First-principles data

K3SeO4F [I4/mcm], +2.25% shear strain between [100] and [001] | PBE0@PBE | calculated band gap: 6.9 eV
AlVO3 [C2/m], spins up-up-down | LDA | density of states within about 0.4 eV of the Fermi level: 0.556 states/eV per atom | spin polarisation near the Fermi level: 20.93 % | largest spin moment on one atom: 1.198 μB | energy relative to the parallel start: 53.67 meV per V atom
InAl₃As₃Bi [Amm2] | r2SCAN | calculated band gap: 0.4 eV
Co₅Cu₇ [Cmmm] | optB88-vdW (remark: doubtful: it includes the strain energy of another functional's geometry) | formation energy: 0.1 eV per atom
BaLiSeF [P4/nmm] | WC | lowest optical phonon at the zone centre (negative if imaginary): 80.36 cm⁻¹
BaAl₂ZrO₆ [P4/mmm] | SevenNet-0 (machine-learned potential) (remark: without LO-TO splitting) | highest zone-center phonon frequency: 883 cm⁻¹
CaLaAuZn [F-43m] | PET-OMAD-S (machine-learned potential) (remark: without LO-TO splitting) | highest zone-center phonon frequency: 170 cm⁻¹
MgBeSi₂As₄ [I4̄], under biaxial strain of -1% in the (001) plane | LAK | calculated band gap: 1.8 eV
CuS2O7 [P-1] | r2SCAN (remark: doubtful) | calculated smallest direct gap: 1.373 eV
MoCo₃Si₄ [R3] | PET-OMat-S (machine-learned potential) | volume: 12 Å³ per atom
Sr3Ir [P6322] | r2SCAN | density: 4.650 g/cm³ | mean distance to the nearest neighbour: 2.967 Å | lattice constant a: 7.294 Å | lattice constant c: 7.053 Å | mean distance from the Ir site to its 6 nearest neighbours: 2.967 Å
TaV2Ni6Mg3 [Cmmm] | r²SCAN+rVV10 | density of states within about 0.4 eV of the Fermi level: 0.724 states/eV per atom
In₄NPAs₂ [P3m1] | LAK | calculated band gap: 0.0 eV
Pb₃HgSe₂Te₂ [R3̄m] | LAK (remark: doubtful: it includes the strain energy of another functional's geometry) | formation energy: -0.3 eV per atom
Zr₃PdNi₃P₄ [Pm], constrained to the Zr₃PdNi₃As₄ lattice | PBEsol+DMFT | largest lasting moment of a d shell in the paramagnet: 0.032 μB | largest instantaneous moment of a d shell: 1.006 μB | mass enhancement of the quasiparticles: 1.139
BaSnO₃ (barium tin oxide) [R3̄m] | r2SCAN | formation energy: -2.3 eV per atom